gas-phase dissociative ionization e⁻ + SnMe2(NMe2) → SnMe(NMe2)⁺ + CH3 + 2 e⁻
functional: CCSD(T)//ωB97X-D3(BJ)
remark: not checked against measurements
thermochemical threshold at 0 K: 8.79 eV

the gas-phase protolysis SiH2I2 + HBr → SiHBrI2 + H2
functional: transition-state theory with Eckart tunneling on r2SCAN-D4//ωB97X-D3(BJ)
remark: the same calculation in ωB97M-V missed its lab check on rates
log10(k∞/cm³ molecule⁻¹ s⁻¹) at 100 °C: -31.5
log10(k∞/cm³ molecule⁻¹ s⁻¹) at 200 °C: -27.6
log10(k∞/cm³ molecule⁻¹ s⁻¹) at 300 °C: -25.0
log10(k∞/cm³ molecule⁻¹ s⁻¹) at 400 °C: -23.1

cubic InP (F-43m), B_In-H_i pair, charge 0, spin 1/2, about C3v symmetry, nucleus: In with 4 P at 2.56 to 2.57 Å, 10.76 Å from the atom with the most spin, mean of 3 alike
functional: DFT-HSE06
remark: this charge is never the stable one
Voronoi spin population of the atom: 0.001 electrons

α-cristobalite SiO2(101) with 4.9 single silanols per nm², band of the rock of CH3 bonded to N (the 4th highest in wavenumber of 4 such; 3 modes per cell) at the reacting site after the step Hf-O-H* + SiH(NMe2)3 → Hf-O-SiH(NMe2)2* + HNMe2 (earlier: HfCl4 binds at O-H and loses Cl as HCl, then H2O replaces the grafted group's Cl with OH, releasing HCl (three times)), 1.6 nm² cell
functional: DFT-PBEsol
remark: not checked against measurements; the product may have lower forms; rough, from few k-points
IR band intensity per simulation cell (sum over both field directions parallel to the surface): 1.4 km/mol

net deposition reaction Ti(C6H6)2 (g) + 2 SiH3CH3 (g) -> TiSi2 (s) + 2 C6H6 (g) + 2 H2 (g) + 2 CH4 (g)
functional: CCSD(T) with measured sublimation enthalpies and rev-vdW-DF2's formation energy of the solid
reaction enthalpy ΔH at T = 298 K: -2.43 eV

Nb_i in amorphous Si3N4, total charge +4, EF halfway between the band edges, sample mean over cells with the metal at each cell's lowest-energy site
functional: HSE06 on r2SCAN geometries
remark: not checked against measurements; a learned potential made the glass; the guest binds to a flaw of the glass in some cells
solution energy relative to a free Nb atom: -1.98 eV

wurtzite GaN alloyed with Mg and Si at 8.33% and 8.33% of the cation sites, respectively, ε = +2% (biaxial), (0001) film, Ga40Mg4Si4N48 SQS supercell, collective wurtzite-to-wurtzite inversion via the layered-hexagonal geometry
functional: DFT-r2SCAN
remark: the same calculation in r2SCAN+rVV10 missed its lab check; real films switch at far lower fields
forward intrinsic coercive field (maximum-slope estimate from the switching path): 36.5 MV/cm
backward-switching intrinsic Ec, from the steepest gradient of the energy–polarization path: 35.5 MV/cm

Ta (Im-3m), randomly distributed Sb_Ta substitutional defects, 3.0 defects per 100 lattice sites, static lattice, directionally averaged
functional: r2SCAN + Kubo-Greenwood on PBEsol geometries
residual resistivity ρ0: 20.7 μΩ-cm
ratio of residual resistivity ρ0 to defect content: 6.9 μΩ cm per % of sites

ordered Mg0.75Cd0.25Te (P-43m), Nb_Cd, ordered alloy, chemical potentials referenced to the elemental phases
functional: rev-vdW-DF2 with HSE06 band edges
remark: not checked against measurements
defect formation energy at mid-gap: 2.35 eV
equilibrium charge state for a mid-gap Fermi level: 1 e

Sn atom adsorbed on the surface of a freestanding 1T-HfS2 monolayer
functional: r2SCAN+rVV10
thermodynamically stable charge state with the Fermi level at mid-gap: 2 e

the aqueous cleavage of the Si-N bond of Si(NH2)(OH)2-NHSiH3 (a cluster model of silicon nitride) by water (helped by NH3), 3 further explicit waters, etchant at 1 mol/L, associative path
functional: LC-ωPBE-D3(BJ)/SMD//B3LYP-D4
remark: this method missed its lab check; the change with temperature is unreliable; ωB97M-V's Si-N barriers are far below those from measured etch rates
log10 k (Eyring, per bond, k in s⁻¹, 80 °C, 1 M etchant): 4.2

near-interface N dangling bond with three Ga back bonds for Si₃N₄ on polar-oriented Al₀.₂₅Ga₀.₇₅N, 0.9 Å into the Al0.25Ga0.75N from interface 2, the N face, (000-1), of Al0.25Ga0.75N against Si3N4, total charge 0, reaction: N-H → bare N + H on a nearby anion
functional: RPBE
remark: one path at one site in one model; not checked against measurements
energy barrier from the initial state to the transition state: 0.32 eV
backward barrier: 0.22 eV
ΔE_rxn: 0.10 eV